Q: What does B3LYP-D4/C-PCM give for the first intermediate in the aqueous cleavage of the Si-P bond of SiH2(OH)-PH2 (a cluster model of phosphorus-doped silicon) by F⁻ with NH4⁺ (3 further explicit waters, etchant at 1 mol/L, its parts already together, associative path; at this point: adduct)?
A: The Si–P distance to the leaving group is 2.292 Å, the length of the new Si-F bond is 1.840 Å and the angle subtended at the central atom by the added group and the leaving group is 87 °.